r²SCAN + transition-state theory gives hydrogen interstitial (H_i) in amorphous In-Zn oxide with In:Zn = 1:3 (structure 4, 153 atoms per cell) (remark: a learned potential made the glass; not checked against measurements) a ratio of the proton's diffusivity to the deuteron's (at 100 °C) of 2.0, a ratio of the proton's diffusivity to the deuteron's (at 200 °C) of 1.6, a ratio of the proton's diffusivity to the deuteron's (at 300 °C) of 1.5 and a ratio of the proton's diffusivity to the deuteron's (at 400 °C) of 1.4.
r²SCAN + transition-state theory predicts that H at an interstitial site in amorphous In-Ga-Zn oxide (In:Ga:Zn = 2:1:1 at. ratio) (structure 3, 171 atoms per cell) (remark: a learned potential made the glass; not checked against measurements) has a ratio of the proton's diffusivity to the deuteron's (at 100 °C) of 2.5, a ratio of the proton's diffusivity to the deuteron's (at 200 °C) of 2.1, a ratio of the proton's diffusivity to the deuteron's (at 300 °C) of 1.8 and a ratio of the proton's diffusivity to the deuteron's (at 400 °C) of 1.7.
r²SCAN + transition-state theory predicts that interstitial H in amorphous InGaZnO4 of low density (5.53 g/cm³) (168-atom sample no. 8) (remark: a learned potential made the glass; not checked against measurements) has a ratio of the proton's diffusivity to the deuteron's (at 100 °C) of 2.3, a ratio of the proton's diffusivity to the deuteron's (at 200 °C) of 2.3, a ratio of the proton's diffusivity to the deuteron's (at 300 °C) of 2.1 and a ratio of the proton's diffusivity to the deuteron's (at 400 °C) of 1.9.
r²SCAN + transition-state theory gives H at an interstitial site in amorphous In-Ga-Zn oxide (In:Ga:Zn = 3:1:1 at. ratio) (structure 6, 168 atoms per cell) (remark: a learned potential made the glass; not checked against measurements) a ratio of the proton's diffusivity to the deuteron's (at 100 °C) of 3.9, a ratio of the proton's diffusivity to the deuteron's (at 200 °C) of 2.6, a ratio of the proton's diffusivity to the deuteron's (at 300 °C) of 2.1 and a ratio of the proton's diffusivity to the deuteron's (at 400 °C) of 1.9.
r²SCAN + transition-state theory predicts that hydrogen interstitial (H_i) in amorphous In-Ga oxide with In:Ga = 1:5 (structure 6, 180 atoms per cell) (remark: a learned potential made the glass; not checked against measurements) has a ratio of the proton's diffusivity to the deuteron's (at 100 °C) of 1.3, a ratio of the proton's diffusivity to the deuteron's (at 200 °C) of 1.3, a ratio of the proton's diffusivity to the deuteron's (at 300 °C) of 1.4 and a ratio of the proton's diffusivity to the deuteron's (at 400 °C) of 1.4.
r²SCAN + transition-state theory gives H at an interstitial site in amorphous In-Ga-Zn oxide (In:Ga:Zn = 2:1:3 at. ratio) (structure 6, 162 atoms per cell) (remark: a learned potential made the glass; not checked against measurements) a ratio of the proton's diffusivity to the deuteron's (at 100 °C) of 1.9, a ratio of the proton's diffusivity to the deuteron's (at 200 °C) of 1.8, a ratio of the proton's diffusivity to the deuteron's (at 300 °C) of 1.8 and a ratio of the proton's diffusivity to the deuteron's (at 400 °C) of 1.7.
r²SCAN + transition-state theory gives interstitial H in amorphous In-Zn oxide (In:Zn = 2:1) (168-atom sample no. 8) (remark: a learned potential made the glass; not checked against measurements) a ratio of the proton's diffusivity to the deuteron's (at 100 °C) of 1.5, a ratio of the proton's diffusivity to the deuteron's (at 200 °C) of 1.4, a ratio of the proton's diffusivity to the deuteron's (at 300 °C) of 1.3 and a ratio of the proton's diffusivity to the deuteron's (at 400 °C) of 1.3.
r²SCAN + transition-state theory gives H at an interstitial site in amorphous In-Ga-Zn oxide (In:Ga:Zn = 2:2:1 at. ratio) (structure 7, 168 atoms per cell) (remark: a learned potential made the glass; not checked against measurements) a ratio of the proton's diffusivity to the deuteron's (at 100 °C) of 2.5, a ratio of the proton's diffusivity to the deuteron's (at 200 °C) of 2.1, a ratio of the proton's diffusivity to the deuteron's (at 300 °C) of 1.9 and a ratio of the proton's diffusivity to the deuteron's (at 400 °C) of 1.7.
r²SCAN + transition-state theory predicts that H at an interstitial site in amorphous In-Ga-Zn oxide (In:Ga:Zn = 3:2:1 at. ratio) (structure 4, 174 atoms per cell) (remark: a learned potential made the glass; not checked against measurements) has a ratio of the proton's diffusivity to the deuteron's (at 100 °C) of 1.1, a ratio of the proton's diffusivity to the deuteron's (at 200 °C) of 1.1, a ratio of the proton's diffusivity to the deuteron's (at 300 °C) of 1.1 and a ratio of the proton's diffusivity to the deuteron's (at 400 °C) of 1.2.
r²SCAN + transition-state theory gives H at an interstitial site in amorphous In-Ga-Zn oxide (In:Ga:Zn = 2:1:2 at. ratio) (structure 6, 161 atoms per cell) (remark: a learned potential made the glass; not checked against measurements) a ratio of the proton's diffusivity to the deuteron's (at 100 °C) of 3.0, a ratio of the proton's diffusivity to the deuteron's (at 200 °C) of 2.1, a ratio of the proton's diffusivity to the deuteron's (at 300 °C) of 1.8 and a ratio of the proton's diffusivity to the deuteron's (at 400 °C) of 1.6.